Simulation summary

formula & system & method & remark & q$_{Bader}$(attacked In) [e] & Bader charge of the leaving oxygen [e] \\
\hline
amorphous In$_2$O$_3$ network & reaction In-O + CH3OH → In-OCH3 + H-O of one molecule with one In-O bond, before the molecule arrives at one representative 2.05 Å In–O bond, attacked In coordinated by 6 O, leaving O by 3 In at 102° and 130° to that bond & r2SCAN+rVV10 & a learned potential made the glass & 1.93 & -1.28 \\